DFT-r2SCAN run on β-gallium oxide, vacancy on the Ga sublattice (VGa), on Ga bonded to 4 O at 1.84 Å on average, magnetization 1 μB per cell at charge 0 and 2 μB per cell at charge -1, not the lowest-energy form at charge 0 (remark: one charge is never the lowest (negative U); may be a broken-symmetry spin state; such energies were too low in their lab check) finished: photon energy of vertical emission on electron capture at charge 0, if radiative = 1.59 eV
DFT-HSE06 run on monoclinic hafnium oxide (P21/c, no. 14), Sr-on-Hf substitution (SrHf), μ_tot(q = 0) = 0 μB, μ_tot(q = -1) = 1 μB, q = 0 in a metastable atomic configuration (remark: one charge is never the lowest (negative U); such energies were too low in their lab check) finished: photon energy of vertical emission on electron capture at charge 0, if radiative = 0.26 eV
HISS run on diamond cubic Si (Fd-3m), interstitial Ir, net spin 0 μB at charge +1 and 1 μB at charge 0 (remark: the spin is unsure; such values missed their lab check) finished: photon energy of vertical emission on electron capture at charge +1, if radiative = 0.82 eV, E_abs for electron photoemission to the conduction band from q = 0 (vertical) = 1.09 eV, Eem^vert (h⁺ capture, initial q = 0) = 0.33 eV, vertical excitation energy from the VBM to the defect level, initial charge state +1 = 0.60 eV
HISS run on 4H-silicon carbide, vacancy on the C sublattice neighboring a B-on-Si substitution (VC–BSi), C at the h site, Si at the k site, total moment 0 μB for q = +1 and 1 μB for q = 0, metastable geometry for q = +1 (remark: such values missed their lab check) finished: photon energy of vertical emission on electron capture at charge +1, if radiative = 0.74 eV, E_abs for electron photoemission to the conduction band from q = 0 (vertical) = 1.81 eV, Eem^vert (h⁺ capture, initial q = 0) = 1.87 eV, vertical excitation energy from the VBM to the defect level, initial charge state +1 = 2.94 eV
DFT-HSE06 run on C (Fd-3m), Cu on C's site, net spin 2 μB at charge +1 and 3 μB at charge 0 (remark: the spin is unsure; such energies were too low in their lab check) finished: photon energy of vertical emission on electron capture at charge +1, if radiative = 4.29 eV, E_abs for electron photoemission to the conduction band from q = 0 (vertical) = 4.63 eV, Eem^vert (h⁺ capture, initial q = 0) = 0.66 eV, vertical excitation energy from the VBM to the defect level, initial charge state +1 = 1.00 eV
DFT-r2SCAN run on low quartz (silica), Ga-on-Si substitution (GaSi), μ_tot(q = +1) = 2 μB, μ_tot(q = 0) = 1 μB, q = 0 in a metastable atomic configuration (remark: one charge would lose its carrier to a band; such energies were too low in their lab check) finished: photon energy of vertical emission on electron capture at charge +1, if radiative = 6.40 eV, vertical excitation energy from the VBM to the defect level, initial charge state +1 = 0.21 eV
DFT-r2SCAN run on corundum (alumina), P-on-O substitution (PO), total magnetic moment 0 μB for q = +5 and 1 μB for q = +4 (remark: it has rearranged away from the named sites; an unsure charge correction; such energies were too low in their lab check) finished: photon energy of vertical emission on electron capture at charge +5, if radiative = 4.51 eV, E_abs for electron photoemission to the conduction band from q = +4 (vertical) = 7.05 eV, Eem^vert (h⁺ capture, initial q = +4) = 0.10 eV, vertical excitation energy from the VBM to the defect level, initial charge state +5 = 2.64 eV
DFT-HSE06 run on monoclinic IGZO (P2/m, no. 10), Rh-on-Ga substitution (RhGa), ordered cation arrangement, net magnetization 0 μB (q = +2), 1 μB (q = +1) (remark: such energies were too low in their lab check) finished: photon energy of vertical emission on electron capture at charge +2, if radiative = 1.21 eV, vertical excitation energy from the VBM to the defect level, initial charge state +2 = 1.81 eV
HISS run on m-zirconia, Re-on-Zr substitution (ReZr), total magnetic moment 0 μB for q = +3 and 1 μB for q = +2 (remark: the host also self-traps holes; such values missed their lab check) finished: Eem^vert (h⁺ capture, initial q = +2) = 0.70 eV, vertical excitation energy from the VBM to the defect level, initial charge state +3 = 2.68 eV
HISS run on β-silicon nitride (P63/m, no. 176), O interstitial neighboring the H interstitial (O_i–H_i), μ_tot(q = 0) = 1 μB, μ_tot(q = -1) = 0 μB, q = 0 in a metastable atomic configuration (remark: one charge is never the lowest (negative U); such values missed their lab check) finished: photon energy of vertical emission on electron capture at charge 0, if radiative = 3.55 eV, E_abs for electron photoemission to the conduction band from q = -1 (vertical) = 6.57 eV, Eem^vert (h⁺ capture, initial q = -1) = 0.06 eV, vertical excitation energy from the VBM to the defect level, initial charge state 0 = 3.07 eV
DFT-r2SCAN run on bixbyite indium oxide, Cu-on-In substitution (CuIn), on In bonded to 6 O at 2.18 Å on average, magnetization 2 μB per cell at charge 0 and 1 μB per cell at charge -1, not the lowest-energy form at charge -1 (remark: one charge would lose its carrier to a band; the host also self-traps holes; such energies were too low in their lab check) finished: Eem^vert (h⁺ capture, initial q = -1) = 0.88 eV
DFT-HSE06 run on wurtzite gallium nitride, Cu-on-Ga substitution (CuGa), total magnetic moment 2 μB for q = 0 and 1 μB for q = -1 (remark: such energies were too low in their lab check) finished: photon energy of vertical emission on electron capture at charge 0, if radiative = 1.77 eV, E_abs for electron photoemission to the conduction band from q = -1 (vertical) = 2.63 eV, Eem^vert (h⁺ capture, initial q = -1) = 0.59 eV, vertical excitation energy from the VBM to the defect level, initial charge state 0 = 1.45 eV